{"compound": "ordered Cd₀.₂₅Zn₀.₇₅Se₀.₅Te₀.₅", "space_group": "R3m", "system": "ε_[11-20] = +0.75%, uniaxial", "method": "Stillinger-Weber (force field)", "lowest optical phonon at the zone centre (negative if imaginary) [cm⁻¹]": 44.25}
{"compound": "Ba1 Ga1 Pt1 Zn2", "space_group": "I4mm", "method": "PET-OMat-S (machine-learned potential)", "lowest optical phonon at the zone centre (negative if imaginary) [cm⁻¹]": 58.68}